Calculated properties

Task: estimate the r²SCAN+rVV10 result for SnCdKBr5 (C2/c, monoclinic).
Answer: average volume per atom 35.6 A^3/atom

Task: estimate the DFT-r2SCAN result for In3Zn8Ca3 (Immm, orthorhombic).
Answer: resistivity–mean free path product along the worst axis 19.9 ×10⁻¹⁶ Ω m²

Q: What does DFT-r2SCAN give for LaAu2Sn (Fm-3m)?
A: The Sn 5s orbital occupancy per atom is 1.6, the tin 5s band centre (filled states only, Fermi level at zero) is -7.18 eV, the Sn 5p orbital occupancy per atom is 2.8 and the tin 5p band centre (filled states only, Fermi level at zero) is -2.85 eV.

Task: estimate the r²SCAN+rVV10 shifted to the HSE06 gap result for C4H14CuK2N6O8 (P21/c, monoclinic).
Answer: zero-frequency electronic refractive index 1.59, high-frequency dielectric constant 2.53, refractive index at 589 nm 1.60, long-wavelength refractive-index anisotropy 0.200, birefringence at 589 nm 0.212 and Abbe no. 55